MACE-MPA-0 (machine-learned potential) predicts that hexagonal VCoGe (space group P6₃/mmc, hexagonal) has a c44 of 40.28 GPa, a VRH Poisson's ratio of 0.365, a polycrystalline longitudinal sound velocity of 5.634 km/s, a transverse sound velocity v_t of the polycrystalline aggregate of 2.601 km/s and a θ_D from the mean sound velocity of 377.2 K.
DFT (PBE) gives cubic KMgH₃ (space group Pm-3m, cubic) (ε_biax = -0.75% in the (001) plane) a strain energy of 0.347 meV per atom and an average in-plane stress (tensile positive) of -0.572 GPa.